{"compound": "the reaction cyclo[C(CH2CH3)CH2CH2CH2CH2CH2]* → cyclo[C(CH2CH3)CH2CH2CH2CH2CH]* + H* on Ru(10-15)", "method": "optB88-vdW//rev-vdW-DF2", "remark": "not checked against measurements", "reaction energy (each species adsorbed separately) [eV]": -0.62}